Simulation summary

| compound | symmetry | theory | result |
|---|---|---|---|
| rhenium nickel phosphide ReNiP | #189 | PET-OMat-S (machine-learned potential) | stiffness matrix element C44 81.32 GPa; VRH Poisson's ratio 0.326; vL (polycrystal) 5.555 km s⁻¹; isotropic aggregate VS 2.824 km s⁻¹; Debye temperature ΘD from the average sound velocity 410.9 K |
| In₂NP | #115 | PET-OMAD-S (machine-learned potential) | stiffness matrix element C44 41.39 GPa; VRH Poisson's ratio 0.310; Vickers hardness HV from an empirical formula 5.985 GPa; vL (polycrystal) 5.029 km s⁻¹; isotropic aggregate VS 2.639 km s⁻¹; Debye temperature ΘD from the average sound velocity 323.6 K |
| Pb2SnNb3O9 | P4/mmm | MACE-MPA-0 (machine-learned potential) | stiffness matrix element C44 35.40 GPa; VRH Poisson's ratio 0.381; vL (polycrystal) 5.728 km s⁻¹; isotropic aggregate VS 2.508 km s⁻¹; Debye temperature ΘD from the average sound velocity 350.3 K |
| SnSi₅C₆ | #156 | PET-OMAD-S+D3(BJ) (machine-learned potential) | stiffness matrix element C44 119.9 GPa |